fluorinated α-Al2O3(0001), with 15.3 F per nm², reaction Al(acac)3* → Al vacancy + Al(acac)3(g) at a top Al atom (originally bonded to 3 O and 3 F), 1.37 nm² cell; HSE06-D3(BJ)//r2SCAN+rVV10 (remark: not checked against measurements; a state may be metastable); E_des of the etch product 1.36 eV
fluorinated β-Ga2O3(010) with 11.6×10¹⁴ F/cm², reaction GaBr2* + F* → Ga vacancy + GaFBr2(g) at a top Ga atom (originally bonded to 3 F and 2 O), 1.37 nm² supercell; ωB97M-V//r2SCAN+rVV10 (remark: not checked against measurements; a state may be metastable; the surface is metastable, as it has a lower form); E_des of the etch product 4.40 eV
β-ZrF4(100), reaction Zr(acac)4* → Zr vacancy + Zr(acac)4(g) at a top Zr atom (originally bonded to 6 F), 1.54 nm² cell; HSE06-D3(BJ)//r2SCAN+rVV10 (remark: not checked against measurements; a state may be metastable; crowded by its periodic images); E_des of the etch product 3.55 eV
fluorinated m-HfO2(-111) with 18.3 F/nm², reaction Hf(OCH3)* + 3 F* → Hf vacancy + HfF3(OCH3)(g) at a top Hf atom (originally bonded to already come out onto the surface, 6.3 Å from its site, and has 6 F), restructured surface, 1.31 nm² supercell; HSE06-D3(BJ)//r2SCAN+rVV10 (remark: not checked against measurements; includes a rearrangement of the surface; the surface has many rebuilt forms, and lower ones may exist; the surface is metastable, as it has a lower form); E_des of the etch product 2.89 eV
(-111) crystal plane of beta-phase ZrF4, as a surface, reaction Zr(NH3)* + 4 F* → Zr vacancy + ZrF4(NH3)(g) at a top Zr atom (originally bonded to 6 F), 1.80 nm² supercell; RPBE//r2SCAN+rVV10 (remark: not checked against measurements; a state may be metastable); E_des of the etch product 0.44 eV
5-fold site of α-AlF3(01-12), reaction AlI3* → Al vacancy + AlI3(g) at a top Al atom (originally bonded to 5 F), 1.92 nm² supercell; RPBE//r2SCAN+rVV10 (remark: not checked against measurements; a state may be metastable); E_des of the etch product 0.72 eV
NiCl2(10-14) facet, reaction Ni(hfac)* + Cl* → Ni vacancy + NiCl(hfac)(g) at a top Ni atom (originally bonded to 5 Cl), 1.44 nm² supercell; HSE06-D3(BJ)//r2SCAN+rVV10 (remark: not checked against measurements); E_des of the etch product 2.53 eV
HfF4(100) facet, reaction Hf(SCH3)2* + 2 F* → Hf vacancy + HfF2(SCH3)2(g) at a top Hf atom (originally bonded to 6 F), 1.52 nm² supercell; ωB97M-V//r2SCAN+rVV10 (remark: not checked against measurements; a state may be metastable); E_des of the etch product 4.12 eV
fluorinated m-HfO2(-111) with 18.3 F/nm², reaction Hf(PMe3)2* + 4 F* → Hf vacancy + HfF4(PMe3)2(g) at a top Hf atom (originally bonded to already come out onto the surface, 6.3 Å from its site, and has 6 F), restructured surface, 1.31 nm² supercell; HSE06-D3(BJ)//r2SCAN+rVV10 (remark: not checked against measurements; a state may be metastable; the surface has many rebuilt forms, and lower ones may exist; the surface is metastable, as it has a lower form); E_des of the etch product 4.17 eV
(100) surface of δ-ZnCl2, reaction Zn(NMe2)2* → Zn vacancy + Zn(NMe2)2(g) at a top Zn atom (originally bonded to 4 Cl), 1.82 nm² supercell; RPBE//r2SCAN+rVV10 (remark: not checked against measurements); E_des of the etch product 1.25 eV
bare bixbyite Sc2O3(111), reaction Sc(acac)3* + 3 H* (on O) → Sc vacancy holding 3 H + Sc(acac)3(g) at a top Sc atom (originally bonded to 5 O), 1.67 nm² cell; ωB97M-V//r2SCAN+rVV10 (remark: not checked against measurements; a state may be metastable; the last uptake includes an O atom's return to its site); E_des of the etch product 3.74 eV
LaF3(0001) facet, reaction La(CH3COO)* + 2 F* → La vacancy + LaF2(CH3COO)(g) at a top La atom (originally bonded to 9 F), 1.33 nm² supercell; RPBE//r2SCAN+rVV10 (remark: not checked against measurements); E_des of the etch product 2.58 eV